Simulation summary

Compound	Symmetry	Case	Theory	Remark	Result
wurtzite GaN	P63mc	interstitial F next to interstitial F, charge -2, Cs symmetry, atom: one of the defect's two F, with 3 Ga as neighbours	r2SCAN meta-GGA	-	ω_E (stiffest axis, all other atoms clamped) 503 cm-1; Einstein-oscillator wavenumber ν̃_E for one atom vibrating along its second-stiffest axis in an otherwise rigid lattice 368 cm-1; ν̃_E (softest axis, all other atoms fixed) 310 cm-1
HfO₂	No. 29	carbon–nitrogen complex (CO–NO), charge +3, at a 3-fold site of O, C1 symmetry, atom: the defect's N, with 1 C and 3 Hf as neighbours	r2SCAN meta-GGA	the structure may be metastable in r2SCAN	ω_E (stiffest axis, all other atoms clamped) 1086 cm-1; Einstein-oscillator wavenumber ν̃_E for one atom vibrating along its second-stiffest axis in an otherwise rigid lattice 699 cm-1; ν̃_E (softest axis, all other atoms fixed) 343 cm-1
diamond-cubic Ge	-	nitrogen–oxygen complex (N_{Ge}–Oᵢ), at the measured lattice, charge -1, C1 symmetry, atom: the defect's O, with 2 Ge as neighbours	r2SCAN meta-GGA	-	ω_E (stiffest axis, all other atoms clamped) 793 cm-1; Einstein-oscillator wavenumber ν̃_E for one atom vibrating along its second-stiffest axis in an otherwise rigid lattice 350 cm-1; ν̃_E (softest axis, all other atoms fixed) 132 cm-1
bixbyite In₂O₃	No. 206	gallium–nitrogen complex (GaIn–NO), charge 0, C1 symmetry, atom: the defect's N, with 1 Ga, 3 In and 1 O as neighbours	r2SCAN meta-GGA	-	ω_E (stiffest axis, all other atoms clamped) 568 cm-1; Einstein-oscillator wavenumber ν̃_E for one atom vibrating along its second-stiffest axis in an otherwise rigid lattice 427 cm-1; ν̃_E (softest axis, all other atoms fixed) 359 cm-1
3C-SiC	No. 216	interstitial silicon (Siᵢ), 3C polytype, charge +3, Td symmetry, atom: the defect's Si, with 4 C and 6 Si as neighbours	HSE06 at r²SCAN's lattice	-	ω_E (stiffest axis, all other atoms clamped) 556 cm-1
c-BN	-	hydrogen interstitial (Hᵢ), charge 0, C3v symmetry, atom: the defect's H, with 1 N and 1 B as neighbours	r2SCAN meta-GGA	-	ω_E (stiffest axis, all other atoms clamped) 2692 cm-1; Einstein-oscillator wavenumber ν̃_E for one atom vibrating along its second-stiffest axis in an otherwise rigid lattice 1028 cm-1; ν̃_E (softest axis, all other atoms fixed) 1027 cm-1
β-Ga2O3	C2/m	Li on Ga's site next to N on O's site, charge +3, at a 4-fold site of Ga and a 3-fold site of O, C1 symmetry, atom: the defect's N, with 2 O, 1 Ga and 1 Li as neighbours	r2SCAN meta-GGA	-	ω_E (stiffest axis, all other atoms clamped) 1115 cm-1; Einstein-oscillator wavenumber ν̃_E for one atom vibrating along its second-stiffest axis in an otherwise rigid lattice 1014 cm-1; ν̃_E (softest axis, all other atoms fixed) 342 cm-1
zinc-blende GaSb	No. 216	gallium-site beryllium (BeGa), charge -1, Td symmetry, atom: the defect's Be, with 4 Sb as neighbours	r2SCAN meta-GGA	-	ω_E (stiffest axis, all other atoms clamped) 427 cm-1; Einstein-oscillator wavenumber ν̃_E for one atom vibrating along its second-stiffest axis in an otherwise rigid lattice 426 cm-1; ν̃_E (softest axis, all other atoms fixed) 426 cm-1
θ-Al₂O₃	-	hafnium–silicon complex (HfAl–SiAl), charge -2, Cs symmetry, atom: the defect's Si, with 4 O as neighbours	RPBE at r²SCAN's lattice	-	ω_E (stiffest axis, all other atoms clamped) 518 cm-1
monoclinic ZrO2	P21/c	Si on Zr's site next to Ta on Zr's site, charge -1, C1 symmetry, atom: the defect's Si, with 3 O as neighbours	RPBE at r²SCAN's lattice	-	ω_E (stiffest axis, all other atoms clamped) 421 cm-1
zinc-blende GaP	No. 216	oxygen–vacancy complex (OP–VGa), charge -2, C3v symmetry, atom: the defect's O, with 3 Ga as neighbours	r2SCAN meta-GGA	the cell may be too small	ω_E (stiffest axis, all other atoms clamped) 418 cm-1; Einstein-oscillator wavenumber ν̃_E for one atom vibrating along its second-stiffest axis in an otherwise rigid lattice 418 cm-1; ν̃_E (softest axis, all other atoms fixed) 266 cm-1
rhombohedral LaAlO₃	-	hydrogen–hydrogen complex (Hᵢ–Hᵢ), charge 0, Ci symmetry, atom: one of the defect's two H, with 1 H and 2 La as neighbours	r2SCAN meta-GGA	-	ω_E (stiffest axis, all other atoms clamped) 2847 cm-1; Einstein-oscillator wavenumber ν̃_E for one atom vibrating along its second-stiffest axis in an otherwise rigid lattice 1591 cm-1; ν̃_E (softest axis, all other atoms fixed) 836 cm-1
diamond (C)	-	boron–magnesium complex (BC–MgC), charge +1, C3v symmetry, atom: the defect's B, with 3 C and 1 Mg as neighbours	r2SCAN meta-GGA	-	ω_E (stiffest axis, all other atoms clamped) 1001 cm-1; Einstein-oscillator wavenumber ν̃_E for one atom vibrating along its second-stiffest axis in an otherwise rigid lattice 996 cm-1; ν̃_E (softest axis, all other atoms fixed) 928 cm-1
cubic GaAs	-	arsenic–boron complex (AsGa–BGa), charge +2, Cs symmetry, atom: the defect's B, with 4 As as neighbours	r2SCAN meta-GGA	-	ω_E (stiffest axis, all other atoms clamped) 502 cm-1; Einstein-oscillator wavenumber ν̃_E for one atom vibrating along its second-stiffest axis in an otherwise rigid lattice 484 cm-1; ν̃_E (softest axis, all other atoms fixed) 433 cm-1
zinc-blende ZnS	-	vacancy–hydrogen complex (Vac_{S}–Hᵢ), charge +1, C2v symmetry, atom: the defect's H, with 2 Zn as neighbours	r2SCAN meta-GGA	-	ω_E (stiffest axis, all other atoms clamped) 1150 cm-1; Einstein-oscillator wavenumber ν̃_E for one atom vibrating along its second-stiffest axis in an otherwise rigid lattice 789 cm-1; ν̃_E (softest axis, all other atoms fixed) 621 cm-1
molybdenite (MoS₂)	No. 194	sulfur-site oxygen (OS), 2H polytype, at the measured lattice, charge 0, C3v symmetry, atom: the defect's O, with 3 Mo as neighbours	r2SCAN meta-GGA	-	ω_E (stiffest axis, all other atoms clamped) 523 cm-1; Einstein-oscillator wavenumber ν̃_E for one atom vibrating along its second-stiffest axis in an otherwise rigid lattice 466 cm-1; ν̃_E (softest axis, all other atoms fixed) 464 cm-1